When a (110)-oriented surface of V-Pd-Cu compound VPd<sub>2</sub>Cu [P4/mmm, No. 123] (film thickness 3.8 Å) is calculated with DFT-r2SCAN, the mean density of states in a window of roughly ±0.2 eV centred on E<sub>F</sub> is 0.663 states/eV per atom, the spin polarization around the Fermi energy is 44.99 % and the largest local spin magnetic moment μ<sub>spin</sub> is 2.153 μB. We ran r2SCAN+D4+SOC on the (110) surface of Ag4CuAl3 [P2/m] (4.9 Å film) and found that its mean density of states in a window of roughly ±0.2 eV centred on E<sub>F</sub> is 0.321 states/eV per atom. When a (11-20)-oriented surface of tantalum gallium aluminum carbide (Ta<sub>4</sub>GaAlC<sub>2</sub>) [P-6m2, No. 187] (film thickness 6.2 Å) is calculated with DFT-HSE06, the mean density of states in a window of roughly ±0.2 eV centred on E<sub>F</sub> is 0.389 states/eV per atom. When a (010)-oriented surface of Au-Ag-In compound Au<sub>2</sub>AgIn<sub>2</sub> [Pmmn, No. 59] (film thickness 9.3 Å) is calculated with DFT-r2SCAN (remark: doubtful), the mean density of states in a window of roughly ±0.2 eV centred on E<sub>F</sub> is 0.268 states/eV per atom. We ran DFT (LDA) on a (001)-oriented surface of scandium aluminum germanide (ScAlGe) [I4/mmm, No. 139] (film thickness 13.7 Å) and found that its mean density of states in a window of roughly ±0.2 eV centred on E<sub>F</sub> is 0.478 states/eV per atom. We ran HISS on a (100)-oriented surface of zirconium gold germanide (Zr<sub>2</sub>AuGe<sub>2</sub>) [P4/mbm, No. 127] (film thickness 10.2 Å) and found that its mean density of states in a window of roughly ±0.2 eV centred on E<sub>F</sub> is 0.482 states/eV per atom. We ran DFT-PBEsol on the (110) surface of inverse Heusler Mn2CoGe [F-43m] (6.0 Å film) (remark: doubtful) and found that its mean density of states in a window of roughly ±0.2 eV centred on E<sub>F</sub> is 1.070 states/eV per atom and its largest local spin magnetic moment μ<sub>spin</sub> is 2.850 μB. When a (100)-oriented surface of strontium iridium nickel antimonide (SrIrNiSb<sub>2</sub>) [P4/nmm, No. 129] (film thickness 9.1 Å) is calculated with DFT-PBEsol, the mean density of states in a window of roughly ±0.2 eV centred on E<sub>F</sub> is 0.710 states/eV per atom. We ran DFT-r2SCAN on the (100) surface of HfTi2Ga2 [P4/mbm] (10.8 Å film) and found that its mean density of states in a window of roughly ±0.2 eV centred on E<sub>F</sub> is 1.093 states/eV per atom. We ran WC on a (110)-oriented surface of Y-Ag-Zn compound Y<sub>4</sub>AgZn [P4/mmm, No. 123] (film thickness 5.0 Å) and found that its mean density of states in a window of roughly ±0.2 eV centred on E<sub>F</sub> is 1.310 states/eV per atom. We ran DFT-PBEsol on a (110)-oriented surface of Hf-Pd-Ni compound HfPdNi [I4mm, No. 107] (film thickness 6.9 Å) and found that its mean density of states in a window of roughly ±0.2 eV centred on E<sub>F</sub> is 0.672 states/eV per atom. We ran DFT-r2SCAN on a (100)-oriented surface of calcium iridium platinum silicide (CaIrPtSi<sub>2</sub>) [P4/nmm, No. 129] (film thickness 6.1 Å) and found that its mean density of states in a window of roughly ±0.2 eV centred on E<sub>F</sub> is 0.500 states/eV per atom. We ran HSE03 on the Zr-Nb-Bi compound Zr<sub>2</sub>NbBi [P4/mmm, No. 123] and found that its mean density of states in a window of roughly ±0.2 eV centred on E<sub>F</sub> is 0.502 states/eV per atom and its average Fermi velocity is 4.963 10⁵ m/s. When a (001)-oriented surface of Ru-Au-Ga compound Ru<sub>5</sub>AuGa<sub>6</sub> [Immm, No. 71] (film thickness 12.7 Å) is calculated with optB88-vdW, the mean density of states in a window of roughly ±0.2 eV centred on E<sub>F</sub> is 0.713 states/eV per atom. We ran HSE06+D3(BJ) on tin telluride (SnTe<sub>2</sub>) [R-3m, No. 166] and found that its mean density of states in a window of roughly ±0.2 eV centred on E<sub>F</sub> is 0.380 states/eV per atom. When the (100) surface of CaZn2GaSi [I-4m2] (8.0 Å film) is calculated with mBEEF (remark: doubtful), the mean density of states in a window of roughly ±0.2 eV centred on E<sub>F</sub> is 0.279 states/eV per atom.